We ran r2SCAN+rVV10 on a single W adatom on Cu(100) with Mg in a quarter of its top layer (remark: not checked against measurements; a lower route may have been missed; the adatom is metastable, as it's lower once it enters or rearranges the surface; functionals disagree on its spin; the added element's arrangement is assumed) and found that its activation energy for adatom hopping along the easiest direction is 0.767 eV and its energy barrier for the exchange mechanism with a surface atom is 0.563 eV.